Crystal	Symmetry	Functional	Shear modulus [GPa]	Young's modulus [GPa]
orthorhombic Be$_3$MoN$_4$	Pmn2$_1$	r²SCAN	113	283
orthorhombic Ba$_2$IrO$_3$	Immm	r²SCAN	52	134
orthorhombic Ta$_9$MnFe$_{10}$Sb$_{10}$	Pmm2	r²SCAN	86	220
monoclinic InWO$_4$	C2/m	PBEsol	85	223